With LDA, we obtain for orthorhombic Al1 Ga1 O4 Zn1 [Imma, No. 74] (remark: doubtful: it includes the strain energy of another functional's geometry) an enthalpy of mixing ΔH_mix from the Fd-3m end members ZnGa2O4 and ZnAl2O4 of 7.445 meV per atom.